Within SevenNet-l3i5 (machine-learned potential), Ga$_{2}$AsSb (R3m, rhombohedral) is found to have a volume of 26.4 Å3/atom.
Within PET-OMAD-S (machine-learned potential), BSb (F-43m) is found to have a volume of 17.8 Å3/atom.
Within DFT-PBE, Hf$_{2}$Zr$_{2}$C$_{3}$N (R$\bar{3}$m, rhombohedral) ((0001) biaxial strain, ε = +2.4%) is found to have a volume of 13.1 Å3/atom.
RuCoNiSi$_{6}$ (Imm2, orthorhombic) (at a pressure of 4 GPa) was studied in DFT-PBE, where its volume equals 13.4 Å3/atom.